Computed values

| crystal | symmetry | system | functional | remark | result |
|---|---|---|---|---|---|
| barium iron tantalate (Ba2FeTaO6) | Fm-3m | (111) surface, terminated by a half layer of Fe over BaO3, from the bulk band edges | r²SCAN+U | - | IP 4.32 eV |
| zinc-blende InP | F-43m | Sn on In's site next to a vacancy of In | r2SCAN | Sn_In–v_In(+1) can rearrange into a lower defect; Sn_In–v_In can rearrange into a lower defect; v_In(0) can rearrange into a lower defect; the host may rearrange around v_In(0); v_In can rearrange into a lower defect | binding energy ((Sn_In-V_In)^{1+} from Sn_In^{1+} + V_In^{0}, positive if bound) 0.07 eV |